DFT results

| formula | case | method | remark | result |
|---|---|---|---|---|
| glassy In2O3 | In atom (bonded to 6 O; 2.65 Å from the defect) at interstitial H (charge +1; as a hydroxyl; nearest metals In at 2.5 Å, In at 2.6 Å, In at 2.6 Å, In at 3.0 Å and In at 3.4 Å) | HSE06 on r²SCAN geometries | such values missed their lab check, which had only other elements; a learned potential made the glass | ¹¹⁵In NQCC (C_Q) -125 MHz |
| amorphous indium gallium oxide with an atomic In:Ga ratio of 2:1 | In atom (bonded to 5 O; 3.47 Å from the defect) at interstitial H (charge -1; as H on metal; nearest metals Ga at 1.6 Å, In at 2.3 Å, In at 2.9 Å, In at 3.5 Å and In at 3.6 Å) | r²SCAN | such values missed their lab check, which had only other elements; a learned potential made the glass; usually not the lowest form at this charge; includes a lasting rearrangement of the glass | ¹¹⁵In NQCC (C_Q) 190 MHz; η (EFG) 0.77 |
| amorphous indium gallium oxide with an atomic In:Ga ratio of 1:1 | In atom (bonded to 5 O; 3.73 Å from the defect) at an O vacancy with one H 2.1 Å away (charge -1; as H on metal; the missing O was bonded to 2 In and 1 Ga; the metals nearest to the vacant site are Ga at 1.6 Å, In at 2.0 Å, In at 2.2 Å, In at 3.7 Å and Ga at 3.7 Å) | r²SCAN | such values missed their lab check, which had only other elements; a learned potential made the glass; it may ionize in a larger cell; metals trap two of the electrons, and in HSE06 such forms are almost never as stable as charge +1 | ¹¹⁵In NQCC (C_Q) 233 MHz; η (EFG) 0.85 |
| amorphous indium gallium zinc oxide with an atomic ratio of In:Ga:Zn = 1:1:4 | In atom (with a share of the trapped electrons; neighbours O at 2.04, 2.10 and 2.30 Å; nearest metal Zn at 2.73 Å; 1.82 Å from the defect) at an O vacancy holding one H (charge -1; as H on metal; the missing O was bonded to 1 In and 2 Zn; nearest metals Zn at 1.6 Å, Zn at 1.8 Å, In at 1.8 Å, In at 2.8 Å and Zn at 2.8 Å) | LAK on r²SCAN geometries | such values missed their lab check, which had only other elements; a learned potential made the glass; metals trap two of the electrons, and in HSE06 such forms are almost never as stable as charge +1 | ¹¹⁵In NQCC (C_Q) 315 MHz; η (EFG) 0.85 |
| amorphous indium zinc oxide with an atomic In:Zn ratio of 1:2 | In atom (bonded to 4 O and 1 H; to 5 O without the defect; 1.91 Å from the defect) at an O vacancy holding one H (charge -1; as H on metal; the missing O was bonded to 2 In and 2 Zn; nearest metals Zn at 1.9 Å, In at 1.9 Å, Zn at 2.4 Å, In at 2.6 Å and Zn at 3.0 Å) | LAK on r²SCAN geometries | such values missed their lab check, which had only other elements; a learned potential made the glass; it may ionize in a larger cell; metals trap two of the electrons, and in HSE06 such forms are almost never as stable as charge +1; the sign means little, as η is near 1 | ¹¹⁵In NQCC (C_Q) -148 MHz |
| amorphous indium zinc oxide with an atomic In:Zn ratio of 1:1 | In atom (bonded to 5 O; to 6 O without the defect; 2.34 Å from the defect) at an O vacancy (charge +2; the missing O was bonded to 2 In and 2 Zn; nearest metals Zn at 2.1 Å, In at 2.3 Å, Zn at 2.5 Å, In at 3.0 Å and In at 3.6 Å) | HSE06 on r²SCAN geometries | such values missed their lab check, which had only other elements; a learned potential made the glass; includes a lasting rearrangement of the glass | ¹¹⁵In NQCC (C_Q) 312 MHz |
| amorphous indium gallium oxide with an atomic In:Ga ratio of 3:1 | In atom (bonded to 5 O at 2.07 to 2.26 Å) (the higher in coupling of 2 such), pristine, quenched model 8 | r²SCAN with semicore states | such values missed their lab check, which had only other elements; a learned potential made the glass | ¹¹⁵In NQCC (C_Q) 224 MHz |
| amorphous In-Zn oxide (In:Zn = 5:1) | In atom (bonded to 6 O; 3.88 Å from the defect) at interstitial H (charge +1; as a hydroxyl; nearest metals Zn at 2.4 Å, In at 2.7 Å, In at 2.8 Å, In at 3.0 Å and In at 3.5 Å) | LAK on r²SCAN geometries | such values missed their lab check, which had only other elements; a learned potential made the glass | ¹¹⁵In NQCC (C_Q) 117 MHz |
| amorphous indium gallium zinc oxide with an atomic ratio of In:Ga:Zn = 2:1:1 | In atom (with a share of the trapped electrons; neighbours O at 2.07, 2.12, 2.17, 2.22 and 2.46 Å; nearest metal In at 2.82 Å; 2.6 Å from the defect) at an O vacancy (charge 0; the missing O was bonded to 2 In, 1 Ga and 1 Zn; nearest metals Ga at 2.2 Å, Zn at 2.2 Å, In at 2.3 Å, In at 2.6 Å and In at 3.0 Å) | r²SCAN | such values missed their lab check, which had only other elements; a learned potential made the glass; includes a lasting rearrangement of the glass | ¹¹⁵In NQCC (C_Q) 274 MHz; η (EFG) 0.82 |
| amorphous InGaZnO4 generated with a cooling rate of 3 K/ps | In atom (bonded to 6 O; to 5 O without the defect; 2.85 Å from the defect) at interstitial H (charge -1; as a hydroxyl; nearest metals Ga at 2.4 Å, Zn at 2.4 Å, In at 2.5 Å, In at 2.8 Å and Ga at 3.3 Å) | LAK on r²SCAN geometries | such values missed their lab check, which had only other elements; a learned potential made the glass; it may ionize in a larger cell; metals trap two of the electrons, and in HSE06 such forms are almost never as stable as charge +1; includes a lasting rearrangement of the glass | ¹¹⁵In NQCC (C_Q) -189 MHz |
| amorphous indium gallium zinc oxide with an atomic ratio of In:Ga:Zn = 3:2:1 | In atom (bonded to 6 O at 2.11 to 2.25 Å), pristine, quenched model 3 | r²SCAN with semicore states | such values missed their lab check, which had only other elements; a learned potential made the glass | ¹¹⁵In NQCC (C_Q) 224 MHz |
| amorphous In-Ga-Zn oxide (In:Ga:Zn = 5:1:6) | In atom (with a share of the trapped electrons; neighbours O at 2.06, 2.13 and 2.15 Å; nearest metal In at 2.73 Å; 2.67 Å from the defect) at interstitial H (charge -1; as a hydroxyl; nearest metals Zn at 2.6 Å, In at 2.7 Å, Ga at 2.8 Å, Zn at 2.8 Å and In at 2.8 Å) | r²SCAN | such values missed their lab check, which had only other elements; a learned potential made the glass; it may ionize in a larger cell; metals trap two of the electrons, and in HSE06 such forms are almost never as stable as charge +1; the sign means little, as η is near 1 | ¹¹⁵In NQCC (C_Q) 229 MHz; η (EFG) 0.96 |
| amorphous indium gallium oxide with an atomic In:Ga ratio of 1:5 | In atom (bonded to 6 O at 2.12 to 2.30 Å), pristine, quenched model 8 | r²SCAN with semicore states | such values missed their lab check, which had only other elements; a learned potential made the glass; the sign means little, as η is near 1 | ¹¹⁵In NQCC (C_Q) 211 MHz |
| amorphous indium gallium zinc oxide with an atomic ratio of In:Ga:Zn = 4:1:1 | In atom (bonded to 6 O at 2.09 to 2.52 Å), pristine, quenched model 5 | LAK on r²SCAN geometries | such values missed their lab check, which had only other elements; a learned potential made the glass; the sign means little, as η is near 1 | ¹¹⁵In NQCC (C_Q) -179 MHz |
| amorphous indium zinc oxide with an atomic In:Zn ratio of 2:1 | In atom (bonded to 6 O; to 5 O without the defect; 2.53 Å from the defect) at an O vacancy holding two H (charge +2; as one H on metal and a hydroxyl; the missing O was bonded to 3 In and 1 Zn; nearest metals In at 2.1 Å, In at 2.1 Å, In at 2.6 Å, Zn at 2.9 Å and In at 3.2 Å) | r²SCAN | such values missed their lab check, which had only other elements; a learned potential made the glass; the sign means little, as η is near 1 | ¹¹⁵In NQCC (C_Q) -213 MHz; η (EFG) 0.98 |
| amorphous In-Ga-Zn oxide (In:Ga:Zn = 10:1:1) | In atom (bonded to 5 O; 2.76 Å from the defect) at an O vacancy (charge +2; the missing O was bonded to 4 In; nearest metals In at 2.2 Å, In at 2.4 Å, In at 2.7 Å, In at 2.8 Å and In at 3.5 Å) | LAK on r²SCAN geometries | such values missed their lab check, which had only other elements; a learned potential made the glass | ¹¹⁵In NQCC (C_Q) 321 MHz |
| amorphous indium gallium oxide with an atomic In:Ga ratio of 1:2 | In atom (neighbours O at 2.07, 2.08, 2.09, 2.10 and 2.59 Å; nearest metal Ga at 3.14 Å; 2.73 Å from the defect) at interstitial H (charge +1; as a hydroxyl; nearest metals Ga at 2.3 Å, Ga at 2.7 Å, In at 2.7 Å, Ga at 2.8 Å and Ga at 2.9 Å) | LAK on r²SCAN geometries | such values missed their lab check, which had only other elements; a learned potential made the glass; includes a lasting rearrangement of the glass; the sign means little, as η is near 1 | ¹¹⁵In NQCC (C_Q) -201 MHz; η (EFG) 0.94 |
| amorphous In-Ga-Zn oxide (In:Ga:Zn = 3:1:2) | In atom (bonded to 5 O; 3.23 Å from the defect) at an O vacancy (charge 0; the missing O was bonded to 1 In and 2 Zn; nearest metals Zn at 1.7 Å, Zn at 1.8 Å, In at 1.8 Å, In at 3.2 Å and Ga at 3.5 Å) | LAK on r²SCAN geometries | such values missed their lab check, which had only other elements; a learned potential made the glass | ¹¹⁵In NQCC (C_Q) -196 MHz |
| amorphous indium gallium zinc oxide with an atomic ratio of In:Ga:Zn = 5:1:3 | In atom (bonded to 6 O at 2.16 to 2.30 Å), pristine, quenched model 6 | LAK on r²SCAN geometries | such values missed their lab check, which had only other elements; a learned potential made the glass | ¹¹⁵In NQCC (C_Q) -145 MHz |
| amorphous In-Ga-Zn oxide (In:Ga:Zn = 3:1:1) | In atom (bonded to 5 O; 2.89 Å from the defect) at interstitial H (charge +1; as a hydroxyl; nearest metals Zn at 2.4 Å, Zn at 2.4 Å, In at 2.7 Å, In at 2.9 Å and Ga at 3.0 Å) | LAK on r²SCAN geometries | such values missed their lab check, which had only other elements; a learned potential made the glass | ¹¹⁵In NQCC (C_Q) 164 MHz |
| amorphous indium gallium zinc oxide with an atomic ratio of In:Ga:Zn = 1:1:2 | In atom (bonded to 5 O at 2.02 to 2.61 Å), pristine, quenched model 8 | r²SCAN with semicore states | such values missed their lab check, which had only other elements; a learned potential made the glass | ¹¹⁵In NQCC (C_Q) -331 MHz |
| amorphous indium gallium zinc oxide with an atomic ratio of In:Ga:Zn = 1:3:2 | In atom (bonded to 5 O at 2.05 to 2.34 Å), pristine, quenched model 6 | r²SCAN with semicore states | such values missed their lab check, which had only other elements; a learned potential made the glass | ¹¹⁵In NQCC (C_Q) -265 MHz |
| amorphous In-Ga-Zn oxide (In:Ga:Zn = 2:1:2) | In atom (bonded to 6 O at 2.10 to 2.58 Å), defect-free, quenched sample 6 | r²SCAN with semicore states | such values missed their lab check, which had only other elements; a learned potential made the glass | ¹¹⁵In NQCC (C_Q) 175 MHz |
| amorphous In-Ga-Zn oxide (In:Ga:Zn = 2:3:1) | In atom (neighbours O at 2.03, 2.09 and 2.10 Å; H at 1.72 Å; nearest metal In at 3.16 Å; 1.72 Å from the defect) at an O vacancy holding two H (charge 0; as two H on metals; the missing O was bonded to 2 In and 1 Ga; nearest metals Ga at 1.8 Å, In at 2.1 Å, In at 2.5 Å, Ga at 3.0 Å and Zn at 3.0 Å) | r²SCAN | such values missed their lab check, which had only other elements; a learned potential made the glass | ¹¹⁵In NQCC (C_Q) -309 MHz; η (EFG) 0.52 |